Computed values

An atomically thin sheet of In2GaSb3S9 was studied in DFT (PBE) (remark: doubtful), where its ionization potential equals 5.59 eV.
Within RPBE, an atomically thin sheet of HfS2 (hafnium disulphide) (-2% uniaxial strain along a shortest lattice vector) is found to have an ionization potential of 6.30 eV.
An atomically thin sheet of GeNBr was studied in HSE06@PBE, where its ionization potential equals 7.19 eV.
An atomically thin sheet of Zn2NBr (-1% biaxial strain in its plane) was studied in PBEsol+SOC (remark: doubtful), where its ionization potential equals 4.23 eV.
A sheet of CaCl2 (+3% uniaxial strain in its plane, at right angles to a shortest lattice vector) was studied in DFT (PBEsol), where its ionization potential equals 8.10 eV.
Within PW91, an atomically thin sheet of GeSb2SeTe3 (-2.4% biaxial strain in its plane) (remark: doubtful) is found to have an ionization potential of 4.71 eV.
Within PBE+D3(BJ), an atomically thin sheet of ordered Ga0.5Al0.5Te (+0.8% biaxial strain in its plane) (remark: doubtful) is found to have an ionization potential of 5.42 eV.
A sheet of GeSb2Te4 was studied in HSE06@PBE (remark: doubtful), where its ionization potential equals 4.71 eV.
Within hybrid DFT (HSE06), an atomically thin sheet of BiAs5Se2Te7 is found to have an ionization potential of 5.31 eV.
Within DFT (LDA), an atomically thin sheet of ordered GaTe0.5Se0.5 (remark: doubtful) is found to have an ionization potential of 5.19 eV.
An atomically thin sheet of BiSb5Te9 was studied in DFT (PBE), where its ionization potential equals 5.07 eV.
A sheet of HfSnS4 was studied in optB88-vdW, where its ionization potential equals 6.93 eV.
Within DFT (PBE), an atomically thin sheet of Bi5SbTe9 is found to have an ionization potential of 5.34 eV.
A sheet of HfZrSe3Te (+0.5% biaxial strain in its plane) was studied in DFT (r2SCAN), where its ionization potential equals 5.14 eV.
An atomically thin sheet of ordered Sb2S1.5Se0.5Te (+4% uniaxial strain along a shortest lattice vector) was studied in SCAN (remark: doubtful), where its ionization potential equals 5.45 eV.
Within DFT (PBEsol), an atomically thin sheet of ordered Hf0.5Zr0.5Se2 (+1.6% biaxial strain in its plane) is found to have an ionization potential of 5.67 eV.